At the r2SCAN level, F-43m 3C-SiC with N impurities filling 3.7% of the C sites (N_N = 1.8×10²¹ cm⁻³) (regularly spaced neutral dopants, constrained to the pristine r2SCAN cell, no SO coupling) (remark: not checked against measurements) shows a VBM shift upon doping, with host-core alignment of -0.075 eV, an unfolded weight at the valence band edge E_v of 96 %, a proportion of the VBM wavefunction residing on N of 0.9 %, a host-core-aligned shift of the conduction band minimum (CBM) with doping of -0.082 eV, a spectral weight retained by the conduction band edge of 99 % and a percentage contribution of nitrogen to the conduction band minimum (CBM) of 1.6 %.
At the HSE06-D3(BJ)//r2SCAN+rVV10 level, the reaction SiH2Cl* → SiH2* + Cl* (decomposition of an adsorbed fragment; the group's Cl moves to a surface Ge atom that is three or more bonds from its site, and its Si atom bonds to a surface Ge atom that is two bonds from its site) at the two atoms of one dimer (Ge-SiH2Cl and Ge-Cl) on (001)-(2×1) surface of Ge, clean away from the reaction site (surface supercell of 2.56 nm²) (remark: r2SCAN+rVV10 missed its lab check on barriers; a higher saddle may lie on the way; a state with two lone dangling bonds may have a lower, spin-polarized form; other bonds change too) shows an energy barrier of 1.53 eV and a reverse barrier of 0.92 eV.
At the rev-vdW-DF2 level, the Al(CH3)Cl2 adsorbate on Ru(0001) (remark: a bond is so stretched that an adsorbate may be little more than its pieces; some starts fell apart, so it may be short-lived) shows a minimum bond length from adsorbed-species aluminum to surface ruthenium of 2.46 angstrom, a minimum bond length from adsorbed-species chlorine to surface ruthenium of 2.44 angstrom, an internal Al-C bond length of the adsorbate of 1.95 angstrom and an internal C-H bond length of the adsorbate of 1.10 angstrom.
According to harmonic transition-state theory on optB88-vdW//rev-vdW-DF2, the step with initial state CN* and final state C* + N* on Ir (211) (remark: the same calculation in rev-vdW-DF2 missed its lab check on barriers) has a log10(k_f/s⁻¹) at 200 °C of 0.9, a log10(k_f/s⁻¹) at 300 °C of 3.0, a log10(k_f/s⁻¹) at 400 °C of 4.5 and a base-10 logarithm of the per-site reverse rate constant in s⁻¹ at 300 °C and unit coverages of 1.5.
At the r2SCAN on HSE06 geometries level, the N vacancy (VN) in disilicon dinitride oxide (Si2N2O) (Cmc21, no. 36) (charge -2, spin 1/2, about C1 symmetry, nucleus: Si with 1 O at 1.64 Å and 3 N at 1.68 to 1.75 Å, 3.24 Å from the atom with the most spin) shows a N↑ − N↓ in the atom's Voronoi cell of 0.018 electrons.
At the HSE06-D3(BJ)//r2SCAN+rVV10 level, the reaction RuO2(OH)(μ-O)* + H2 → (RuO2(OH)(μ-O)·H2)* (with its H-H bond parted) on methylated amorphous SiO2 (a model of SiOCH), with 2.8 Si-CH3 and 1.4 OH per nm², carrying the product of C-H* + RuO4 → C-(RuO4·H)* (1.45 nm² cell) (remark: not checked against measurements; one patch of a glass that a learned potential made; the slab may have a lower form) shows an energy change from isolated reactants to adsorbed products, surface annealed of -2.41 eV.
At the HSE06 level, wurtzite Al0.67Sc0.33N with In on 8.33% of the cation sites (stress-free, one quasi-random Al28Sc16In4N48 cell) shows a κ_⊥ (static, perpendicular to c, fixed strain) of 9.49 and a static dielectric constant parallel to c at constant strain, ε_∥^S of 12.76.
At the LDA level, a MoSe2(bottom)/MoSe2(middle)/WSe2(top) trilayer in AbA BaB AcA registry (stacking notation starts at the bottom, capitals mark anions, common in-plane lattice imposed on the layers) (remark: not checked against measurements) shows an in-plane lattice parameter a of 3.247 angstrom, an electrostatic potential difference (vacuum above minus vacuum below) of -21.8 mV and an out-of-plane 2D polarization (positive upward) of -0.193 pC/m.
According to r2SCAN, the tetragonal (P42/nmc) phase of Hf0.5Zr0.5O2 doped with Gd on 6.25% of cation sites, with 1.56% of the O sites vacant for charge compensation (coherent with the (111) plane of the polar phase at -1% biaxial strain, in its own most stable orientation, one SQS supercell (Hf15Zr15Gd2O63)) (remark: not checked against measurements; the tetragonal cell is distorted, and is tetragonal only on average) has an average ion-clamped dielectric constant ε_∞ of 4.84.
According to RPBE//rev-vdW-DF2, AlH(N(CH3)3)* → AlH* + N(CH3)3* on the Cu(111) surface (remark: this method puts whole depositions too far uphill) has a ΔE_rxn (species adsorbed separately) of 0.56 eV.
According to LAK ΔSCF on r2SCAN geometries, an O atom (neighbours Zn at 1.96 Å (which has 4 O), Zn at 2.14 Å (4 O), In at 2.14 Å (6 O), In at 2.21 Å (3 O); 2.95 Å from the defect) at an O vacancy (charge 0; the missing O was bonded to 2 In and 1 Zn; nearest metals In at 1.6 Å, In at 1.9 Å, Zn at 3.4 Å, Zn at 3.4 Å and Zn at 3.5 Å) in a-InGaZnO4 (low density, 5.53 g/cc) (remark: not checked against measurements; a learned potential made the glass) has an O 1s chemical shift in binding energy, referenced to the average of all O sites in the defect-free film of -0.12 eV.
According to optB88-vdW//r2SCAN+rVV10, bis(cyclopentadienyl)dihydridomolybdenum adsorbed on a full inhibitor layer of butanethiol (bound by BuSH → C4H9* + S* + ½ H2; 2.7 per nm²) on clean W(110) (supercell area of 1.48 nm²) (remark: not checked against measurements) has a molecular ΔE_ads (negative for binding) of -0.87 eV.
At the r2SCAN level, the screw-oriented perfect dislocation in gallium(III) phosphide (GaP) (F-43m, no. 216) (1/2⟨110⟩ dislocation, line along ⟨110⟩, most stable core structure found, dipole array with a core–core distance of 19 Å) (remark: not checked against measurements) shows a d_min(Ga-P) at the core of 2.29 angstrom, an upper limit of the gallium–phosphorus bond lengths at the core of 2.51 angstrom, a homonuclear P-P bond length at the core of 2.27 angstrom and a homonuclear Ga-Ga bond length at the core of 2.48 angstrom.
At the r2SCAN level, an O atom (bonded to 4 In; 3.10 Å from the defect) at interstitial H (charge -1; as a hydroxyl; nearest metals In at 2.6 Å, In at 2.7 Å, In at 3.0 Å, In at 3.1 Å and In at 3.2 Å) in amorphous In2O3 (remark: such values missed their lab check; a learned potential made the glass; it may ionize in a larger cell; metals trap two of the electrons, and in HSE06 such forms are almost never as stable as charge +1; includes a lasting rearrangement of the glass) shows a ¹⁷O quadrupolar coupling constant C_Q of 2.26 MHz and an electric-field-gradient (EFG) asymmetry η of 0.54.
According to CCSD(T)//ωB97X-D3(BJ), gaseous Mg(EtCp) (name: (ethylcyclopentadienyl)magnesium) (remark: not checked against measurements) has a vertical ionization potential of 6.65 eV, an AIE of 6.42 eV, a vertical electron affinity EA_v of 0.81 eV, an AEA of 1.09 eV and an anion vertical electron detachment energy (VEDE) of 1.37 eV.
At the r2SCAN+rVV10 level, the reaction O-H* + PH2(tBu) → O-PH2* + isobutane (PH2(tBu) = (tert-butyl)phosphine) on amorphous Al2O3 with 7.2×10¹⁴ OH/cm² (supercell area of 1.11 nm²) (remark: this method missed its lab check on barriers; one patch of a glass that a learned potential made; other bonds change too; the slab has a lower form) shows a surface reaction barrier starting from the adsorbed state of 2.91 eV and a transition-state energy relative to the separated reactants of 1.97 eV.